PBE+D3(BJ) run on rhombohedral PbSnAs2 in R3m, #160, under 4 GPa finished: cell volume per atom = 29.7 Å³/atom
PBEsol run on hexagonal Li3N in P6/mmm, #191, +0.5% [0001] uniaxial strain finished: calculated lowest direct band-gap energy E_dir = 1.256 eV
PBE run on trigonal In2GaAlAs4 in P3m1, #156 finished: cell volume per atom = 26.6 Å³/atom
PBEsol run on orthorhombic LiSi2N3 in Cmc2_1, #36 finished: static dielectric constant = 8.8
PBEsol run on hexagonal ZrC in P6_3mc, #186, (0001) biaxial strain, ε = -1% finished: unit-cell parameter a = 3.614 Å, lattice parameter c = 44.92 Å, density = 5.399 g/cm^3, average nearest-neighbour interatomic distance = 2.170 Å, d_min(C–first shell) = 2.150 Å, maximum first-shell bond length around carbon = 2.206 Å; vs experiment: unstrained ZrC (fcc, Fm-3m): density 6.56 g/cm³
PBE run on hexagonal TaCrN2 in P-6, #174 finished: heat of formation = -0.69 eV per atom
r2SCAN run on hexagonal AlB3N4 in P-6m2, #187, under 2 GPa finished: calculated VBM–CBM gap = 0.00 eV
r2SCAN run on LaNdH6 in R-3m finished: total magnetic moment per atom = 0.38 Bohr magnetons per atom